Calculated properties

A 2D sheet of Hf$_{2}$ZrS$_{2}$Se$_{4}$ (uniaxially strained in-plane by +2.25%, normal to a shortest lattice vector) was studied in r2SCAN meta-GGA (remark: doubtful), where its average electron effective mass equals 0.44 mₑ. GaAl$_{3}$PSb$_{2}$As in Pm, #6 was studied in DFT (PBEsol), where its heat of formation equals -0.3 eV atom⁻¹. MnP-type NiSi (ε$_{biax}$ = -2% in the (001) plane) was studied in DFT (PBE), where its density of states within about 0.2 eV of the Fermi energy equals 0.305 states/eV per atom, its strain energy equals 9.137 meV/atom and its average in-plane stress (tensile positive) equals -5.945 GPa. Within PBE+D3(BJ), CuBr-IV in P4/nmm is found to have a theoretical density of 5.628 g/cm3, a mean NN distance of 2.516 Å, a cell parameter a of 3.817 Å and a shortest Cu nearest-neighbor distance of 2.516 Å. In experiments on CuBr (F-43m), the density is 5 g/cm³. Within DFT (PBE), silver chromium sulfide (AgCrS$_{2}$) in R3m, #160 (remark: without LO-TO splitting) is found to have a highest optical phonon frequency at Γ of 367 cm⁻¹. Ta$_{3}$W$_{2}$Pt$_{5}$ intermetallic in P4/mmm, #123 was studied in DFT-LDA (remark: doubtful), where its density of states within about 0.2 eV of the Fermi energy equals 0.708 states/eV per atom. Within MACE-MPA-0 (machine-learned potential), NbCo in Pm-3m (-0.5% uniaxial strain along [111]) is found to have a volume of 15 A^3/atom. Within BLYP, hafnium titanium oxide (HfTiO$_{4}$) in I4$_{1}$md, #109 (at 15 GPa) is found to have an average electron effective mass of 2.04 mₑ. gallium aluminum arsenide (GaAlAs$_{2}$) in Pm, #6 was studied in r2SCAN meta-GGA, where its ΔE relative to the Cm configuration equals 0.449 meV/atom. MgZn3O4 in Cc was studied in DFT (PBEsol), where its volume equals 12 A^3/atom. Within rev-vdW-DF2, ScB$_{7}$P$_{8}$ in Pmm2, #25 is found to have a calculated energy band gap of 0.0 eV. Ti$_{2}$PbC MAX phase was studied in optB88-vdW, where its calculated energy band gap equals 0.0 eV.